When YMoB4 in Pbam is calculated with G0W0 from r2SCAN, the theoretical band gap by G0W0 is 0.39 eV. In the lab, it shows a band gap of 0.28 eV (resistivity vs temperature).